First-principles data

B1 MgO, yttrium-on-magnesium substitution, q = +1, defect density 1×10²⁰ cm⁻³, RTA at 300 K, without phonon-carrier scattering; PBEsol (partly with r2SCAN force constants) + T-matrix and Boltzmann transport (remark: the same calculation in r2SCAN missed its lab check on dopants that give free carriers; the defect's scattering is probably a little low); phonon frequency (below which 50% of the heat is carried): 6.1 THz; phonon mean free path (below which 50% of the heat is carried): 25 nm
an extra Ni atom in amorphous Al2O3, charge +3, mean over cells' lowest sites; r2SCAN (remark: this method missed its lab check; a learned potential made the glass; charge or spin leaves the guest in some cells; an electronic state is unsure); distance from Ni to its nearest atom: 1.82 Å